ordered In0.4Ga0.2Al0.4Sb [I-4m2], (100) surface plane, 6.7 Å film | DFT-HSE06 | calculated minimum direct energy gap 0.918 eV
Mn2CrSi [Fm-3m] | DFT (LDA) | density of states N(E) averaged over approximately EF ± 0.2 eV 0.864 states/eV per atom | average vF 2.240 10⁵ m/s
ZrSnS2Se2 [P-1] | rev-vdW-DF2 | atomic volume 24.5 Å³ per atom
V6NiPt3 [Amm2] | DFT-r2SCAN | theoretical density 11.64 g/cm^3 | mean distance to the closest neighbouring atom 2.631 Å | unit-cell edge length a 3.725 Å | unit-cell parameter b 3.717 Å | lattice parameter c 19.57 Å | avg. distance from Ni to its 12 NNs 2.649 Å
MoCr4Pt [F-43m], Mn substituting for Cr, 1 in 16 | DFT (LDA) | density of states N(E) averaged over approximately EF ± 0.4 eV 0.944 states/eV per atom
Rb2Mg3GeP4 [C222], neutral He interstitial, 30-atom cell, from the pure elements | DFT-HSE06 (remark: doubtful: it includes the strain energy of another functional's geometry) | E_form 0.47 eV
Zn2AuBaSi [I4mm], Al replacing Zn, 1 in 10 | DFT-PBEsol | density of states N(E) averaged over approximately EF ± 0.4 eV 0.388 states/eV per atom
La2PTe [R3m], (11-20) surface, 4.2 Å film | DFT-r2SCAN | surface formation energy 0.87 J m⁻²
L12 Pd3Fe, Si replacing Pd, 1 in 24 | DFT-PBEsol | largest local spin magnetic moment μ_spin 3.316 μB
ordered Hf0.5Zr0.5S3 [Pm] | GLLB-SC | hole effective mass mh* harmonically averaged over directions 0.759 m_e
AlRhHf [Pnma], In replacing Al, 1 in 8 | DFT-r2SCAN | ΔE_sub 0.99 eV
kesterite CZTSe, Mo replacing Sn, 1 in 4 | DFT-PBEsol | net spin magnetization integrated over the cell 1.926 μB | largest local spin magnetic moment μ_spin 1.259 μB